Computed values

compound, functional, remark, "adsorption energy at the step's foot, from the free atom (negative if bound) [eV]"
Sn monomer at a close-packed step on Au(100), RPBE, the same calculation in r2SCAN+rVV10 missed its lab check on metal adatoms, -3.474